First-principles data

Within HSE06, a neutral Sn vacancy (V_Sn) (7-fold site) in Sn2Ni3Zr2 [R3m, rhombohedral] (vs. pure elements, 28 atoms/cell) (remark: doubtful: it includes the strain energy of another functional's geometry) is found to have a defect formation enthalpy ΔH_f of 3.21 eV.
K substituting for Ti in gamma TiAl (1 in 16) was studied in r2SCAN+SOC, where its ΔE_sub equals 4.62 eV.
Within r²SCAN, chromium(V) fluoride (CrF5) [Pbcm, orthorhombic] is found to have a maximum local spin moment of 0.881 Bohr magnetons.
CoFe5 [P-1, triclinic] was studied in MEAM (force field), where its volume per atom equals 11.7 A^3/atom.
TaMo3Ge7Si [Pm] was studied in r²SCAN, where its a-axis lattice constant equals 6.363 Å, its unit-cell edge length b equals 3.439 Å and its c lattice constant equals 8.640 Å.
Within LDA, Cd3S2Se [Fdd2, orthorhombic] is found to have a calculated minimum direct band gap of 0.566 eV.
Within HSE06, a Hf-for-Lu substitution (Hf_Lu) in M-type lutetium orthotantalate (on 1 of 4 sublattice sites) is found to have a calculated max. energy gap near E_F of 4.093 eV, a calculated electronic gap between occupied and empty levels of 1.137 eV and a net spin magnetic moment per cell of 1 Bohr magnetons.
Bi3SbSe2Te4 [Pm] was studied in PET-OMAD-S+D3(BJ) (machine-learned potential), where its B_0 equals 44 GPa.
Cl substituting for O (5-fold site) in NaLiCO3 [P-62m] (1 in 18) was studied in PBEsol+D3, where its net spin magnetic moment per cell equals 1 Bohr magnetons and its maximum local spin moment equals 0.541 Bohr magnetons.
A (100) film of AgCu7 (about 7 Å thick, with Rh for the outermost Ag) was studied in HSE06, where its workfunction equals 4.41 eV.
Within HSE06, a (110) slab of InAgAuY (roughly 10 Å in thickness, outermost Ag sites occupied by Pd) is found to have a density of electronic states g(E) within roughly 0.2 eV on either side of the Fermi level of 0.407 states/eV per atom.
CuAgIn2Sb2S8 [Imm2] was studied in r2SCAN+D3(BJ), where its density of electronic states g(E) within roughly 0.4 eV on either side of the Fermi level equals 0.284 states/eV per atom and its alloy formation enthalpy from the Imma parent compounds AgInSbS4 and CuInSbS4 equals 5.086 meV per atom.
Within r²SCAN, Ti substituting for Ni in L12 Ni3Fe [Pm-3m] (1 in 24) (remark: doubtful) is found to have a density of electronic states g(E) within roughly 0.4 eV on either side of the Fermi level of 0.649 states/eV per atom, a spin polarization P close to the Fermi level of -57.95 %, a net spin magnetic moment per cell of 39.74 Bohr magnetons and a maximum local spin moment of 3.199 Bohr magnetons.
an AuCd-type PtMo(110) slab (4.6 Å thick film) was studied in HSEsol (remark: doubtful: it includes the strain energy of another functional's geometry), where its specific surface energy equals 3.03 J/m².
BaCaMgMoO6 [F-43m] was studied in TASK (remark: doubtful), where its orientationally averaged effective hole mass (harmonic average) equals 0.955 m_e.
Within PBEsol, a Hg-for-Ga substitution (Hg_Ga) in GaCoRuGe [F-43m, cubic] (on 1 of 8 sublattice sites) is found to have a density of electronic states g(E) within roughly 0.4 eV on either side of the Fermi level of 0.479 states/eV per atom.
Within HSEsol, a Zn2HgTe3(010) slab [Cc, monoclinic] (19.8 Å thick film) is found to have an E_vac − E_VBM of 5.55 eV.
A (110) slab of BeGeN2 (roughly 7 angstroms thick, using the ordered phase's crystallographic axes, outermost beryllium atoms replaced by calcium) was studied in HISS+SOC, where its E_vac − E_VBM equals 3.68 eV.
Within HSE06, a Ca-for-Cu substitution (Ca_Cu) in wurtzite-stannite HgCu2SiSe4 (on 1 of 8 sublattice sites) is found to have a calculated max. energy gap near E_F of 0.891 eV and a calculated electronic gap between occupied and empty levels of 0.000 eV.
Within PBEsol, CuLiMgSiSTe3 [P1, triclinic] is found to have a mass per unit volume of 4.348 g/cm³, an average nearest-neighbor distance of 2.387 Å, an a-axis lattice constant of 5.977 Å, a unit-cell edge length b of 5.992 Å, a c lattice constant of 7.037 Å and an average distance between Cu and its 4 nearest neighbours of 2.487 Å.
A neutral Zn vacancy (8-fold site) in Ca2Zn3Ga4Al [P-4m2] (30-atom cell, from the pure elements) was studied in SevenNet-0 (machine-learned potential), where its defect formation enthalpy ΔH_f equals 0.62 eV.
Within PET-MAD-S 1.6 (machine-learned potential), a Bi-for-Te substitution (Bi_Te) (site 3 of 4) in MoNb2Se2Te4 [P3m1, trigonal] (on 1 of 16 sublattice sites) (remark: doubtful: it includes the strain energy of another functional's geometry) is found to have a ΔE_sub of 0.85 eV.
Neutral antisite Hf on the Ge sublattice (Hf_Ge) in HfGe3Si2N8 [R3m, rhombohedral] (vs. pure elements, 28 atoms/cell) was studied in PET-OMat-S (machine-learned potential), where its defect formation enthalpy ΔH_f equals -3.08 eV.
Within PBEsol, neutral antisite Pd on the Au sublattice (Pd_Au) (next to 4 Au and 8 Pd) in Au4Pd3 [Immm, orthorhombic] (Au-rich limit, 35-atom supercell) is found to have a defect formation enthalpy ΔH_f of 0.43 eV.
Within PBEsol, RbO2F2 [C2/m, monoclinic] is found to have an a-axis lattice constant of 6.690 Å, a unit-cell edge length b of 4.400 Å, a c lattice constant of 6.940 Å, a mass per unit volume of 2.527 g/cm³, an average nearest-neighbor distance of 1.810 Å and a lattice parameter β (conventional cell) of 90.04 degrees.
Within PBEsol, neutral antisite Cs on the Rb sublattice (Cs_Rb) in GaRbCs2F6 [Fm-3m, cubic] (vs. pure elements, 40 atoms/cell) is found to have a defect formation enthalpy ΔH_f of 0.36 eV.
Within LDA, FeKAs [P4/nmm, tetragonal] is found to have a magnetic moment of 0.00 Bohr magnetons per atom.
Within r²SCAN, MgSi2O5 [Cmcm] is found to have a volume per atom of 9.5 A^3/atom.
Within HSE06, Sn3Cl8 [P2_1/c, monoclinic] is found to have a CBM effective mass of 2.14 m_e.
A Zn-for-Ga substitution (Zn_Ga) in Ga2Zr5C3 [C2/m, monoclinic] (on 1 of 6 sublattice sites) was studied in HSE06, where its density of electronic states g(E) within roughly 0.4 eV on either side of the Fermi level equals 0.272 states/eV per atom.
a Mo5W7(100) slab [C2/m, monoclinic] (20.0 Å thick film) was studied in HSE12s (remark: doubtful: it includes the strain energy of another functional's geometry), where its specific surface energy equals 3.61 J/m².
Within r²SCAN, a neutral Cu vacancy in SrCu2Se2 [P-3m1] (45-atom cell, from the pure elements) is found to have a defect formation enthalpy ΔH_f of -0.05 eV.